Simulation summary

r²SCAN+rVV10 run on clean Ru(0001), octylphosphonic acid adsorbed, 1.57 nm² cell (remark: crowded by its periodic images) finished: d_min(O_molecule–Ru_surface) = 2.14 Å, adsorption-induced elongation of the molecule's longest-stretched O-H bond = 3 %, net charge of the adsorbed molecule by Bader charge analysis = -0.10 e